Calculated properties

Compound & System & Theory & Remark & ΔE$_{seg}$ for the most stable segregation site, bulk Ir substitutional reference (negative = attractive) [eV] \\
\hline
Zn impurity at a coherent Ir(111)–Ru(0001) interface & 1 solute per 0.77 nm², 1:1 surface unit cell match, twist angle 0°, Ru strain 0.5% and 0.5% & r2SCAN meta-GGA & not checked against measurements; an idealized interface, with no sites tried inside the Ru & -0.01 \\